Simulation summary

- monoclinic HfO<sub>2</sub> [P2<sub>1</sub>/c], neutral Hf vacancy (VHf), 24-atom supercell, O-rich conditions: r²SCAN+D3(BJ)-ATM (remark: doubtful: it includes the strain energy of another functional's geometry) formation energy 6.0 eV
- CaMgO<sub>4</sub> [P2<sub>1</sub>/c]: DFT-LDA (remark: doubtful) hole mass (harmonic mean over directions) 2.004 m_e